Computed values

| Crystal | Case | Functional | Remark | Log10 of the uptake rate on O-covered Mo over that on SiOCH (150 °C) |
|---|---|---|---|---|
| Mo(110), with half a layer of O in threefold hollows (2×1) versus methylated amorphous SiO2 (a model of SiOCH), with 2.8 Si-CH3 and 1.4 OH per nm² | initial uptake of tricarbonyl(2,3-dimethylbutadiene)ruthenium with no inhibitor, precursor at 10 Pa | transition-state theory on rev-vdW-DF2//r2SCAN+rVV10 (no better than guessing on published processes) | this method missed its lab check on sticking probabilities; first steps on ideal surfaces, not a film's selectivity; one patch of a glass that a learned potential made; the slab may have a lower form; this approach missed its lab check on selectivity; uptake on O-covered Mo may be too high; uptake on SiOCH may be too low | 14.3 |